Computed values

CaBa3S4 [#221] by SevenNet-l3i5 (machine-learned potential) -> relative energy E_rel (reference: P4/mmm ordering) 18.32 meV per atom
CeSF [P4/nmm], +0.75% biaxial strain in the (001) plane by DFT-PBEsol -> relative change in the (001) interplanar spacing -0.665 %
Cu3ClI2 [#44] by DFT-PBEsol -> hole effective mass (harmonic mean over directions) 0.469 m_e, shear modulus (VRH average) 14.23 GPa, aggregate Young's modulus Y (VRH) 39.05 GPa, Poisson's ratio (Voigt–Reuss–Hill average) 0.372, longitudinal sound speed in the polycrystalline material 3.538 km/s
Rb2AgLaCl6 [Fm-3m], -1.5% biaxial strain in the (110) plane by DFT (r2SCAN) -> ρ 3.271 g/cm^3, mean nearest-neighbor separation 2.894 Å, shortest Ag–neighbor distance in the first coordination shell 2.632 Å, longest Ag bond length in the first coordination shell 2.708 Å, relative change in the (110) interplanar spacing 1.936 %
MnPb4Se2Te3 [#107] by DFT-PBEsol (remark: not the ground state) -> net magnetic moment μ 0.5 μB/atom
Cd2SrK2Te4 [#12], (010)-plane biaxial strain: -1.6% by DFT (r2SCAN) -> electron effective mass m* 0.25 m_e
Cu3Pt4 [#146] by hybrid DFT (HSE06) (remark: doubtful: it includes the strain energy of another functional's geometry) -> E_form -0.2 eV/atom
Mo3Nb2Ti [#65] by AM05 -> DOS near E_F (about ±0.2 eV) 1.070 states/eV per atom
CoTi3Zr3SeS [#174] by DFT-PBEsol -> average volume per atom 16 Å^3/atom
RaN2 [#15], (010)-plane biaxial strain: +1.5% by TPSS -> computed bandgap 0.0 eV
La2Y3LuO9 [P3m1], -3.6% uniaxial strain along [0001] by DFT-PBEsol -> average volume per atom 14 Å^3/atom
SnCuNi2 [#225], +1.5% [110]/[001] shear strain by r2SCAN+rVV10 -> DOS near E_F (about ±0.2 eV) 0.514 states/eV per atom, mean Fermi velocity ⟨v_F⟩ 6.502 10⁵ m/s, strain energy E_s 0.905 meV per atom, σ_shear 1.524 GPa
MgCdTe2 [P-4m2] by DFT (LDA) -> average volume per atom 32 Å^3/atom
PtTaGe [#11] by DFT (LDA) (remark: doubtful: it includes the strain energy of another functional's geometry) -> E_form -0.4 eV/atom
K2Mg2SbBi [P4mm] by PET-OMAD-S (machine-learned potential) -> average volume per atom 32 Å^3/atom
barium ruthenate [#11], using the SrRuO3 cell parameters by hybrid DFT (HSE06) -> computed min. direct gap 1.463 eV, shear modulus (VRH average) 77.42 GPa, aggregate Young's modulus Y (VRH) 206.0 GPa, Poisson's ratio (Voigt–Reuss–Hill average) 0.331, longitudinal sound speed in the polycrystalline material 6.318 km/s, isotropic aggregate V_S 3.179 km/s